{"compound": "(001) CaCo4In6 surface", "space_group": "No. 121", "system": "9.5-Å-thick slab", "method": "PBEsol+DMFT", "maximum PM-phase persistent d-shell moment [Bohr magnetons]": 0.779, "maximum short-time (τ = 0) d-shell moment [Bohr magnetons]": 1.549, "quasiparticle mass enhancement": 2.045}